First-principles data

RPBE//rev-vdW-DF2 predicts that the reaction Ru(CH2CHCH2)2(cod)(g) + 14 (CH3)2NNH2(g) → Ru(s) + 14 CH3NCH2(g) + 14 HCN(g) + 25 H2(g) (cod: 1,5-cyclooctadiene) (remark: this method missed its lab check, putting depositions too far uphill) has an electronic contribution to the reaction energy of 19.37 eV, a Δ$_r$G at 200 °C, p$_i$ = 1 bar for every gas of -14.42 eV, a Δ$_r$G at 300 °C, p$_i$ = 1 bar for every gas of -19.97 eV and a Δ$_r$G at 400 °C, p$_i$ = 1 bar for every gas of -25.60 eV.
rev-vdW-DF2 predicts that the reaction 4 Zn(C2H5)2(g) + MoCl4(g) → Mo(s) + 4 Zn(C2H5)Cl(g) + 4 C2H4(g) + 2 H2(g) (remark: this method missed its lab check, putting depositions too far uphill) has an electronic contribution to the reaction energy of -0.07 eV, a Δ$_r$G at 200 °C, p$_i$ = 1 bar for every gas of -3.77 eV, a Δ$_r$G at 300 °C, p$_i$ = 1 bar for every gas of -4.42 eV and a Δ$_r$G at 400 °C, p$_i$ = 1 bar for every gas of -5.07 eV.